Simulation summary

Ga2Al2GeO8 in #8, -2% strain applied along the [001] axis by DFT (PBEsol) => calculated minimum vertical band gap 3.067 eV
ordered Ba0.5Sr0.5RuO3 in #44, (001) in-plane biaxial strain of +1% by DFT (PBE) => near-Fermi-level density of states (DOS, window half-width ≈ 0.2 eV) 0.383 states/eV per atom, spin polarisation near the Fermi level -43.99 %, max. atomic spin moment ms 1.336 μB, energy relative to the unstrained structure 1.960 meV per atom, direction-averaged in-plane stress σip (positive for tension) 2.654 GPa
Cd5SeTe4 in Imm2 by Stillinger-Weber (force field) => modulus of rigidity (Hill average) 21.51 GPa, modulus of elasticity (Hill average) 55.57 GPa, Poisson's ratio from the Hill-averaged bulk and shear moduli 0.292, polycrystalline longitudinal sound velocity 3.533 km/s, transverse elastic wave velocity in the polycrystal 1.916 km/s, ΘD (elastic) 199.2 K
HfSi3O8 in #156, constrained to the GeSi3O8 lattice by HSE06@PBE => calculated electronic band gap 6.3 eV
In2Ga2Se3Te in Cm, +1% biaxial strain in the (100) plane by PBE+D3(BJ) => lattice parameter along the a axis 16.39 Å, cell parameter along the b axis 4.029 Å, cell length c 6.995 Å, theoretical density 5.332 g/cm³, ⟨dNN⟩ 2.564 Å, distance from selenium to the closest atom in its first coordination shell 2.484 Å
ScHgGe (scandium mercury germanide) in #216 by r2SCAN meta-GGA => average volume per atom 23 Å³/atom
ordered Cd0.8Hg0.2S in #8 by DFT (PBEsol) => ΔEf -0.5 eV atom⁻¹
SiC3 in #115, (001) in-plane biaxial strain of +4.5% by Tersoff (force field) => energy relative to the unstrained structure 208.2 meV per atom, direction-averaged in-plane stress σip (positive for tension) 50.48 GPa
NaAuO (sodium gold oxide) in #67 by DFT (PBEsol) => theoretical density 7.080 g/cm³, ⟨dNN⟩ 2.059 Å, lattice parameter along the a axis 6.878 Å, cell parameter along the b axis 7.521 Å, cell length c 4.280 Å, average Na-site bond length (2 nearest neighbors) 2.199 Å
α-NaCoO2, P = 15 GPa by revPBE => calculated minimum vertical band gap 1.118 eV
Sr2NiIn2O6 (strontium nickel indium oxide) in #64 by PBE+U => max. atomic spin moment ms 1.670 μB
LaCoO3 (lanthanum cobalt oxide) in #74 by DFT (PBE) => lattice parameter along the a axis 5.407 Å, cell parameter along the b axis 7.693 Å, cell length c 5.499 Å, theoretical density 7.140 g/cm³, ⟨dNN⟩ 2.042 Å, distance from lanthanum to the closest atom in its first coordination shell 2.405 Å [lab value: LaCoO3 (perovskite, R-3c): density 7.3 g/cm³ (from unit-cell volume)]
ordered MgSe0.25Te0.75 in #156 by WC => mh* (harmonic average over directions) 0.497 mₑ
GeWO5 in #107, P = 2 GPa by HSE06@PBE => calculated minimum vertical band gap 4.123 eV
CoNiTe2 (cobalt nickel telluride) in #164, P = 5 GPa by CHGNet 0.3.0 (machine-learned potential) (remark: without LO-TO splitting) => ω_max(Γ) 212 cm^-1
ScBi2FeO6 (scandium bismuth iron oxide) in #146 by PET-OMat-S (machine-learned potential) => average volume per atom 13 Å³/atom